Simulation summary

- Pr2Pd2In in P4/mbm, (110) surface, ending in Pr over 2 In and, on the other side, ending in Pd over Pr2Pd2: r²SCAN mean E_surf 1.12 J m⁻², mean direction-averaged surface stress (tensile positive) 0.9 N/m
- calcium nickel phosphide Ca2Ni12P7 in P-6, (11-20)-oriented surface, top layer Ni, then CaP (out of Ca2P), Ni and NiP and, on the other side, top layer Ca (out of Ca2P), then NiP and P: r²SCAN mean E_surf 1.39 J m⁻², mean direction-averaged surface stress (tensile positive) 1.0 N/m
- La4Se3S(110) surface in Cmmm, top layer a half-occupied layer of La, then SeS and, on the other side, top layer a half-occupied layer of La, then 2 Se: r2SCAN+rVV10 mean E_surf 1.35 J m⁻², mean direction-averaged surface stress (tensile positive) 0.0 N/m
- LaPt2In7 in I4/mmm, (101) surface, ending in In over Pt and, on the other side, ending in In over In and In: r²SCAN mean E_surf 0.86 J m⁻², mean direction-averaged surface stress (tensile positive) 0.8 N/m
- MnCoAl12 intermetallic in Amm2, (100)-oriented surface, top layer a half-occupied layer of Al, then 2 Al and, on the other side, top layer a half-occupied layer of Al, then CoAl2: r²SCAN mean E_surf 1.32 J m⁻², mean direction-averaged surface stress (tensile positive) 2.0 N/m
- ScPtIn intermetallic in P-62m, (11-21)-oriented surface, top layer a half-occupied layer of Pt, then 2 Pt and, on the other side, top layer a half-occupied layer of Pt, then In: r²SCAN mean E_surf 1.30 J m⁻², mean direction-averaged surface stress (tensile positive) 1.2 N/m
- luzonite-type InGa3P4(210) surface in P-43m, top layer P, then InGa and, on the other side, top layer P, then 2 Ga: r²SCAN mean E_surf 1.08 J m⁻², unoccupied surface-state position below the conduction band edge 0.38 eV, mean direction-averaged surface stress (tensile positive) 2.0 N/m
- Ba2SrPt intermetallic in Pnna, (001)-oriented surface, top layer 2 Sr, then Pt and, on the other side, top layer Pt, then 2 Ba: r²SCAN mean E_surf 0.45 J m⁻², mean direction-averaged surface stress (tensile positive) 0.1 N/m
- aluminum titanium nitride Al3TiN4 in Pm-3m, (100)-oriented surface, top layer AlTiN2, then Al2N2 and, on the other side, top layer Al2N2, then AlTiN2: r²SCAN mean E_surf 1.48 J m⁻², mean direction-averaged surface stress (tensile positive) 5.4 N/m
- tungsten telluride WTe2 in Pmn2_1, (001)-oriented surface, top layer Te, then Te and W: r2SCAN+rVV10 mean E_surf 0.17 J m⁻², work of cleavage 21.7 meV/Å^2, mean direction-averaged surface stress (tensile positive) 0.2 N/m
- strontium nickel copper silicide Sr2Ni3CuSi2 in P3m1, (10-11)-oriented surface, top layer Si, then Ni and, on the other side, top layer Ni, then Cu: r²SCAN mean E_surf 1.41 J m⁻², mean direction-averaged surface stress (tensile positive) 0.8 N/m
- Ti7SiN8(311) surface in Fm-3m, top layer 2 N (out of 3 N), then 4 Ti and, on the other side, top layer N, then N (out of 3 N) and Ti3Si: r²SCAN mean E_surf 2.06 J m⁻², mean direction-averaged surface stress (tensile positive) -0.2 N/m
- calcium platinum silicide Ca10Pt7Si3 in P6_3/mcm, (10-11)-oriented surface, top layer Ca, then Pt, Ca, Ca and Ca and, on the other side, top layer CaPt, then Ca, PtSi, Pt, Ca and Ca: r²SCAN mean E_surf 1.08 J m⁻², mean direction-averaged surface stress (tensile positive) 0.6 N/m
- Mg2B in R3m, (01-12) surface, ending in 2 Mg over Mg and, on the other side, ending in B over Mg: r²SCAN mean E_surf 1.14 J m⁻², mean direction-averaged surface stress (tensile positive) 0.9 N/m
- niobium iron germanide NbFeGe in Amm2, (011)-oriented surface, top layer NbFeGe, then Fe and, on the other side, top layer Fe, then Ge: r²SCAN mean E_surf 2.16 J m⁻², mean direction-averaged surface stress (tensile positive) 2.7 N/m
- YbHgSn in P63mc, (0001) surface, ending in half a plane of Yb over Hg and, on the other side, ending in half a plane of Yb over Sn: r²SCAN mean E_surf 0.90 J m⁻², mean direction-averaged surface stress (tensile positive) 0.2 N/m